## a-In–Ga–Zn–O with cation ratio In:Ga:Zn = 1:3:6, O atom (bonded to 3 Zn at 1.86 to 1.89 Å), defect-free, quenched sample 7
r²SCAN results
remark: such values missed their lab check; a learned potential made the glass
quadrupole coupling C_Q of ¹⁷O: 4.38 MHz
field-gradient asymmetry η: 0.09

## OsAl (Pm3̄m, no. 221), Sc at the Os position (Sc(Os)), rich limits set by the pure elements or spontaneous vacancies, ignoring other compounds
r²SCAN results
remark: not checked against measurements
solution energy (Os-rich, Sc from bulk Sc): 0.11 eV
solution energy (Al-rich, Sc from bulk Sc): -0.77 eV

## Br-covered Si(001)-2×1, neutral Pb atom on Si's site, 2.36 nm² cell
HSE06-D3(BJ)//r2SCAN+rVV10 results
remark: r2SCAN+rVV10 missed its lab check
segregation energy from the ninth atomic layer to the top atomic layer (negative if favourable): -0.18 eV
segregation energy from the ninth atomic layer to the second atomic layer (negative if favourable): -0.16 eV
segregation energy from the ninth atomic layer to the third atomic layer (between the dimer rows) (negative if favourable): -0.25 eV
segregation energy from the ninth atomic layer to the third atomic layer (under a dimer row) (negative if favourable): 0.08 eV
segregation energy from the ninth atomic layer to the fourth atomic layer (between the dimer rows) (negative if favourable): -0.23 eV
segregation energy from the ninth atomic layer to the fourth atomic layer (under a dimer row) (negative if favourable): 0.17 eV

## hydrolytic Si–H bond scission in Si(SiH₃)₂(OH)–H promoted by the acid H₃O⁺ in aqueous solution (silicon cluster model), 3 further explicit waters, etchant at 1 mol/L, direct path with no adduct
ωB97M-V/SMD//B3LYP-D4 results
remark: this method missed its lab check; probably too high, as the hydronium must stay beside the bond
Gibbs energy barrier at 25 °C (largest rise from the reactants or any minimum reached first): 115.4 kJ/mol
log10 of the Eyring rate per bond in s⁻¹ (25 °C, 1 mol/L of etchant): -7.4
log10 of the second-order Eyring rate constant per bond in L mol⁻¹ s⁻¹ (25 °C, dilute limit): -7.4

## wurtzite aluminum nitride (P6₃mc, no. 186), Ti–Ga defect pair (Ti(Al)–Ga(Al)), charge 0, spin 1/2, about C1 symmetry, nucleus: Ti with 4 N at 1.96 to 2.05 Å, part of the defect and with the most spin
DD-PBE0 on HSE06 geometries results
net spin on the atom (in its Voronoi cell): 0.870 electrons

## (1̄11)-oriented monoclinic HfO₂ with a hydroxylated surface holding 2.3 terminal OH, 2.3 bridged OH and 2.3 H₂O per square nanometre, surface O atom (bonded to 3 Hf, and to Ru of the adsorbate; 1.4 Å below the adsorbate-free surface's top heavy atom) beside intact adsorbed RuO4, coverage 0.76 per nm²
PBEsol ΔSCF on r2SCAN+rVV10 geometries results
remark: its lab check passed, but had no case like this; a bond of the surface opens
core-level O 1s binding energy (from the vacuum level of the adsorbate-free surface, calibrated to one measured line): 535.23 eV
core-level O 1s binding-energy shift (relative to the substrate's own line): 0.34 eV

## In on Si's site near the interface of amorphous SiO2 on amorphous InGaZnO4, 0.9 Å into the amorphous SiO2 from interface 2, at a site bonded to 4 O
HISS results
remark: one site in one model; includes a wider rearrangement of the stack; involves a charge at which the stack's own anions bond to each other; not converged with the cell's size; the same calculation in HSE06 missed its lab check
transition level above valence band of amorphous InGaZnO4 (+1/0): 0.24 eV

## gaseous BBr3, name: boron tribromide
binary-encounter-Bethe (BEB) theory on Hartree-Fock orbitals with an ωB97M-V threshold results
remark: this method missed its lab check
peak total electron-impact ionization cross section: 12.9 Å²

## 2H-molybdenum disulfide (P6₃/mmc, no. 194), Se–F defect pair (Se(S)–F(S)), 2H polytype, at the measured lattice, charge +1
r²SCAN results
Bader charge of Mo (one atom 3.6 Å from the defect's centre, the higher in value of 2 sorts there): 1.32 e
Bader charge of S (mean over 4 atoms 4.1 Å from the defect's centre): -0.61 e
Bader charge of S (mean over 2 atoms 4.2 Å from the defect's centre): -0.62 e
Bader charge of S (one atom 4.7 Å from the defect's centre): -0.62 e
Bader charge of S (one atom 4.8 Å from the defect's centre): -0.62 e
Bader charge of S (mean over 2 atoms 5.2 Å from the defect's centre): -0.60 e

## B2H6 adsorbed on bare wurtzite ZnO(10-10), coverage 0.75 per nm², reacted: 1 of its B on 1 O, 1 of its H on 1 Zn, 1 of its B on 1 Zn, rearranged, and in the adsorbate 1 B-H bond opened
HSE06-D3//r2SCAN+rVV10 results
remark: not checked against measurements; other products may be lower
reactive adsorption energy from the gas (negative if exothermic): -1.82 eV

## uncovered (0001) face of ruthenium, surface Ru atom (bonded to 9 Ru, and to N of the adsorbate; 0.1 Å above the adsorbate-free surface's top heavy atom; one of 4 alike) beside intact adsorbed W(NtBu)2(NMe2)2, coverage 0.63 per nm²
r2SCAN on r2SCAN+rVV10 geometries results
remark: partly dissociated, with a bond stretched by over 18%; at best metastable, as a reacted form is lower
Bader charge of Ru (ground state): 0.16 e
Bader charge of Ru (with the core hole, counting its charge): -0.14 e
range of the initial-state Ru 3d5/2 shifts over the like atoms (highest less lowest): 0.10 eV

## gas-phase oxidative addition Rh(acac)(COD) + CH₃CH₂I → Rh(C₂H₅)(acac)(COD)I, acac: acetylacetonate, cod: 1,5-cyclooctadiene
ωB97X-D3(BJ) results
reaction entropy at 298 K and 1 bar: -185.9 J/(mol K)
zero-point contribution to the reaction enthalpy: 6.1 kJ/mol

## 4H-silicon carbide, N–Mg defect pair (N(C)–Mg(Si)), in its lowest form at each charge
DD-r2SCAN results
remark: not checked against measurements
transition level above valence band (+1/0): 0.44 eV
pressure coefficient of the transition level's height above the valence band (+1/0): 0 meV/GPa
pressure coefficient of the transition level's depth below the conduction band (+1/0): 3 meV/GPa

## single Fe adatom on β-Si3N4(10-10) with 4.5 NH2 and 4.5 NH per nm², unreacted with the surface
rev-vdW-DF2 results
remark: the same calculation in r2SCAN+rVV10 missed its lab check; may include a change of the surface itself; rests on an intact structure that is metastable against reacting with the surface
binding energy against the free atom (positive if bound): 1.10 eV

## TiC (Fm-3m), La migration by the vacancy mechanism, on Ti's site, paired with a vacancy of Ti
r²SCAN results
Bader charge of La (at the transition state): 1.37 e
magnetic moment of La (at the transition state): 0 μB
relaxation volume (at the transition state): 17.8 Å³
shortest La-C distance (at the transition state): 2.39 Å
shortest La-Ti distance (at the transition state): 2.90 Å

## gas-phase reaction Sn(CH₃)I₃ + HI → SnI₄ + CH₄
r2SCAN-D4//ωB97X-D3(BJ) results
reaction enthalpy at 298 K: -104.2 kJ/mol